Task: estimate the r²SCAN with the gap of HSE06, with independent particles result for NaGaTe2 (space group I-42d).
Answer: maximum principal index of refraction at λ = 1550 nm 2.56